According to PBEsol on HSE06 geometries, a Fe dopant on an Y site (Fe_Y) in C-type Y2O3 (charge -2, spin 3/2, on the Y site with 6 O at a mean 2.28 Å, about C1 symmetry, nucleus: O with 3 Y at 2.17 to 2.23 Å, 2.84 Å from the atom with the most spin) has an a_iso(¹⁷O) of -3.02 MHz, an anisotropic ¹⁷O hyperfine coupling constant b (A∥ = a + 2b) of -1.53 MHz, a ¹⁷O quadrupolar coupling constant C_Q of -0.77 MHz and a net spin within the atom's Voronoi cell of 0.022 electrons.
According to r2SCAN+rVV10, GaMe3 adsorbed on bare RuO2(110) (coverage 0.85 per nm², intact) (remark: this method missed its lab check; the slab's magnetism is unchecked; the slab's magnetism is probably much exaggerated; at best metastable, as a reacted form is lower in r2SCAN+rVV10) has an adsorption energy, negative when adsorption is favourable of -1.74 eV.
According to HSE06 hybrid DFT, an O vacancy with added H near the Si4O5N2/Si(001) interface (at a depth of 4.7 Å in amorphous Si4O5N2 from interface 1) (remark: one site in one model; the passivant doesn't stay bonded at the defect; the defect moves or rebonds away from this site; its rebonding leaves an atom further out short of a bond; its depth differs with its charge) has a net magnetic moment (spin only) in charge state +3 of 0.00 Bohr magnetons, a closest-neighbor bond length of the H atom, to N, charge state +3 of 1.032 Å and an IAO partial charge on H (charge state +3) of 0.36 e.
At the ωB97M-V//r2SCAN+rVV10 with a CCSD(T) cluster correction level, the reaction O-H* + AlMe3 → O-AlMe2* + CH4 (first ligand exchange) on Si0.5Ge0.5(100) with OH-terminated Si and H-terminated Ge on every dimer, on alternate sides of the row (in-plane supercell area 1.22 nm²) (remark: not checked against measurements; one random arrangement of the alloy) shows a ΔE_ads before reaction (negative if bound) of -1.45 eV, a reaction energy ΔE, separated reactants → separated products of -2.21 eV, a reaction energy ΔE, separated reactants → adsorbed products (before desorption) of -2.35 eV and a product desorption energy of 0.15 eV.
At the r2SCAN+rVV10 level, the etch step (*Ge)Ge(OH)3 + H2O(g) → *GeH + Ge(OH)4(g) (H2O breaking the last Ge-Ge back bond; once the site has reacted with 2 H2O) on Ge(111) surface with each topmost Ge atom bonded to one H atom (A_cell = 1.25 nm²) (remark: may include the relief of strain in an etched pit) shows a length of the newly formed Ge–H bond in the product of 1.53 Å.
According to r2SCAN+rVV10, layered hexagonal phase of AlN containing beryllium at 4.17% and zirconium at 4.17% of the cation sites, constrained to stay flat (fully relaxed, single Al44Be2Zr2N48 SQS) has a mean net Bader charge of Al of 2.53 e, a mean net Bader charge of Be of 1.75 e, a mean net Bader charge of Zr of 2.32 e and a mean net Bader charge of N of -2.48 e.
According to r2SCAN meta-GGA, an O atom (bonded to 1 In and 2 Ga; 2.31 Å from the defect) at an O vacancy holding two H (charge 0; as two H on metals; the missing O was bonded to 1 In and 2 Ga; nearest metals Ga at 1.6 Å, Ga at 2.1 Å, In at 2.4 Å, Ga at 3.2 Å and Ga at 3.6 Å) in amorphous In-Ga oxide (In:Ga = 1:5) (remark: such values missed their lab check; a learned potential made the glass) has a ¹⁷O QCC (C_Q) of 4.90 MHz and a quadrupolar asymmetry of 0.45.
At the DFT (PBEsol) level, gallium-doped Hf0.75Zr0.25O2 in the polar Pca2_1 phase, Ga on 12.5% of cation sites with compensating V_O on 3.12% of O sites (stress-free cell, one SQS of composition Hf21Zr7Ga4O62, uniform +P to -P reversal, polar ↔ spacer layers) (remark: the same calculation in r2SCAN+rVV10 missed its lab check; real films switch at far lower fields) shows a homogeneous-switching coercive field from the path's steepest slope, forward of 12.6 MV/cm and an intrinsic coercive field from the maximum slope of the switching path, backward of 5.8 MV/cm.
At the TASK on r2SCAN geometries level, InN (P63mc) with Sn on 1.39% of the In sites (4.5×10²⁰ cm⁻³) (periodic array of neutral dopants, at the undoped r2SCAN lattice, no spin-orbit coupling) (remark: not checked against measurements) shows a rigid-band E_F − E_CBM of the pure host at equal electron concentration of 1.173 eV and a N(E_F) of the undoped host with rigid bands filled to the same electron concentration of 9.7e+20 per eV per cm³.
According to r2SCAN on HSE06 geometries, the Si–Ca complex (Si_Hf–Ca_Hf) in m-HfO2 (charge -1, spin 1/2, about C1 symmetry, nucleus: Hf with 7 O at 2.05 to 2.23 Å, 3.1 Å from the atom with the most spin) (remark: this charge is never the stable one; the isotropic part lacks core polarization) has an isotropic component of the ¹⁷⁷Hf hyperfine tensor of -9.78 MHz and a ¹⁷⁷Hf anisotropic hyperfine parameter b (A∥ = a + 2b) of -0.47 MHz.
At the HSE06 on r2SCAN geometries level, an O atom (bonded to 2 In and 2 Zn; to 2 In and 1 Zn without the defect; 3.15 Å from the defect) at an O vacancy with one H 4.3 Å away (charge -1; as H on metal; the missing O was bonded to 2 In and 2 Zn; the metals nearest to the vacant site are In at 1.7 Å, Zn at 1.9 Å, Zn at 2.0 Å, Zn at 2.6 Å and Zn at 3.3 Å) in non-crystalline In–Ga–Zn oxide with [In]:[Ga]:[Zn] = 1:1:2 (remark: such values missed their lab check; a learned potential made the glass; it may ionize in a larger cell; metals trap two of the electrons, and in HSE06 such forms are almost never as stable as charge +1; includes a lasting rearrangement of the glass) shows a ¹⁷O QCC (C_Q) of -3.27 MHz.
According to HSE06 hybrid DFT, F on O's site next to interstitial H in alpha-Al2O3 [R-3c] (net spin 1 μB at charge +3 and 0 μB at charge +2, in a metastable form at charge +3) (remark: the pair isn't bound at some charges; such energies were too low in their lab check) has a vertical luminescence energy for conduction-band electron capture, initial defect charge +3 of 6.42 eV and an E_abs for hole photoemission to the valence band from q = +3 (vertical) of 1.69 eV.
At the r2SCAN with HSE06 band edges level, a Sc dopant on a Ga site (Sc_Ga) in ordered Ga0.25Al0.75P [P-43m] (ordered alloy, at the chemical-potential limit that minimizes the defect formation energy, μ_Sc = -3.39 eV and μ_Ga = -1.05 eV referenced to the elements) (remark: the defect may not keep this charge in a larger cell; not checked against measurements) shows a defect formation energy ΔH_D,q (q = -1, E_F = E_V) of 4.37 eV.
According to LC-ωPBE-D3(BJ)/SMD//B3LYP-D4, Si–O bond scission in Si(CH3)(OH)2–OSiH3 (low-k SiCOH cluster model) by H3PO4 together with H3O⁺ in water (direct mechanism without adduct formation, not the lowest-energy route found, 3 extra explicit waters, 1 mol L⁻¹ pre-associated etchant) (remark: this method missed its lab check) has a Gibbs free energy of activation ΔG‡ at 25 °C for the greatest climb from the reactants or any previously reached minimum of 77.9 kJ/mol.
According to r2SCAN+rVV10, wurtzite Al0.75Sc0.25N doped with O (6.25% of anion sites), charge-compensated by cation vacancies (2.08% of cation sites) (biaxially strained (0%) (0001) film, single Al35Sc12N45O3 SQS, coherent polarization reversal through the layered hexagonal phase) (remark: not checked against measurements) has an energy barrier for polarization reversal of 283.0 meV per formula unit and a ΔE between final and initial polarization states, E_final − E_initial, with dopants kept on their original sites of 10.7 meV per formula unit.
At the DD-RSH-CAM level, As on Al's site in Ga3AlP4 [P-43m] (an ordered alloy) shows a ZPL position for electron capture by a center of charge +2 of 1.32 eV, a Franck-Condon shift d_FC for capture of an electron by a center of charge +2 of 0.21 eV, a mean phonon energy of the q → q − 1 electron-capture transition with q = +2 of 39 meV, a lower limit of the Huang-Rhys parameter for electron capture at q = +2 of 5.4, a classical barrier for electron capture by multiphonon emission at a center of charge +2 of 1.44 eV and a luminescence peak if a centre of charge +2 captures an electron radiatively of 1.11 eV.
According to DFT (PBEsol), wurtzite ZnO doped with 25% Ca on the cation sites ((0001) film, in-plane biaxial strain +3%, a single quasi-random Zn36Ca12O48 configuration) (remark: the same calculation in r2SCAN+rVV10 missed its lab check) has an ε_xx^∞ (x ⊥ c) of 4.45 and an electronic dielectric constant along [0001] of 4.46.
At the PBEsol + Landauer transport level, Mn at the Σ13 (510)[001] symmetric tilt grain boundary in bcc Mo (substituting for Mo, 1.32 solute atoms per nm²) (remark: the same calculation in r2SCAN missed its lab check on pure metals' clean boundaries; the functionals differ widely on the added resistance; what a magnetic solute adds depends strongly on the functional; the functionals differ on the solute's moment; may not be converged) shows a specific resistance of the spin-up channel of 1.14 fΩ m² and a spin-down resistance-area product of 1.14 fΩ m².
According to LAK on r2SCAN geometries, a Ga atom (with a share of the trapped electrons; neighbours O at 1.84, 1.86 and 1.94 Å; nearest metal In at 2.76 Å; 1.69 Å from the defect) at an O vacancy (charge 0; the missing O was bonded to 2 In, 1 Ga and 1 Zn; nearest metals In at 1.4 Å, Ga at 1.7 Å, In at 2.5 Å, Zn at 2.6 Å and In at 3.5 Å) in non-crystalline In–Ga–Zn oxide with [In]:[Ga]:[Zn] = 10:1:1 (remark: such values missed their lab check; a learned potential made the glass) has a gallium-71 quadrupolar coupling C_Q of 19.3 MHz and a quadrupolar asymmetry of 0.29.
According to ωB97M-V/SMD//B3LYP-D4, the second intermediate in the aqueous cleavage of the Si-As bond of SiH2(OH)-AsH2 (a cluster model of arsenic-doped silicon) by water (helped by NH3) (3 further explicit waters, etchant at 1 mol/L, associative path; at this point: with the bond broken and a new group on the center) has an IAO partial charge of the central Si of 1.36 e and an IAO atomic charge on the departing As atom of -0.67 e.
At the HSE06 on r2SCAN geometries level, MgZnO2 (Pmc21) with F on 6.25% of the O sites (2.6×10²¹ cm⁻³) (ordered alloy, periodic array of neutral dopants, site beside 2 Mg and 2 Zn, at the undoped r2SCAN lattice, site symmetry m, no spin-orbit coupling) (remark: this method missed its lab check; another form is close in energy, and other methods may prefer it) shows a theoretical shift in band-gap energy when the undoped host is given as many electrons, balanced by a uniform positive background charge of -0.304 eV, a blue shift of the absorption edge of the undoped host at the same electron concentration in jellium of 1.417 eV, an optical effective mass m*_opt of the dopant-free host with as many extra electrons and a uniform neutralizing background of 0.547 m₀ and an unscreened plasma frequency of the undoped host with the same number of electrons in a jellium background of 2.58 eV.
At the r2SCAN with a full core hole level, an O atom (neighbours Zn at 1.99 Å (which has 4 O), In at 2.09 Å (6 O), In at 2.11 Å (5 O), In at 2.43 Å (6 O)) in amorphous indium zinc oxide with an atomic In:Zn ratio of 1:2 (melt-quench model no. 7, without defects, 1 eV smearing, energy calibration from the experimental ZnO peak position) (remark: not checked against measurements; a learned potential made the glass) shows a cross section at the 1st of 4 maxima in the O K-edge NEXAFS spectrum of 0.68 Mb, a σ_abs at O K-edge peak 2 of 4 of 0.73 Mb, an O K-edge XANES peak cross-section (peak 3 of 4) of 0.94 Mb and a σ_peak (O K-edge, peak 4 of 4) of 0.41 Mb.
At the transition-state theory with Eckart tunneling on ωB97M-V//ωB97X-D3(BJ) level, the homogeneous gas reaction MoCl4 + GeH3 → MoCl3 + GeH3Cl (abstraction route) (remark: not checked against measurements; overstated, as the saddle lies below the reactants) shows a base-10 logarithm of the limiting high-pressure rate constant k_∞ in cm³ molecule⁻¹ s⁻¹ at 100 °C of -10.4, a base-10 logarithm of the limiting high-pressure rate constant k_∞ in cm³ molecule⁻¹ s⁻¹ at 200 °C of -11.1, a base-10 logarithm of the limiting high-pressure rate constant k_∞ in cm³ molecule⁻¹ s⁻¹ at 300 °C of -11.5 and a base-10 logarithm of the limiting high-pressure rate constant k_∞ in cm³ molecule⁻¹ s⁻¹ at 400 °C of -11.8.
At the r2SCAN+rVV10 level, the band of the antisymmetric Mo-N stretch of N bonded to two C and Mo (mixed with the symmetric N-C stretch of CH3 bonded to N; rock of CH3 bonded to N; one mode per cell) at the reacting site after the step O-Mo(NMe2)3* → O-MoH(NMe2)2* + MeN=CH2 (earlier: Mo(NMe2)4 binds at O-H and loses NMe2 as HNMe2) on SiO2(101) (α-cristobalite, 4.9 single silanols/nm²) (1.6 nm² per periodic cell) (remark: such values missed their lab check in r2SCAN+rVV10; the product may have lower forms) shows a ν̃_harm of 595 cm⁻¹ and a harmonic wavenumber with deuterium substituted for hydrogen of 541 cm⁻¹.